Computed values

formula & symmetry & functional & remark & highest phonon wavenumber at q = 0 (without LO–TO splitting) [cm^-1] \\
\hline
cubic perovskite calcium zirconium oxide & - & PET-OMat-S (machine-learned potential) & without LO-TO splitting & 581 \\
niobium mononitride (NbN) & Fm-3m & DFT-PBE & without LO-TO splitting & 362 \\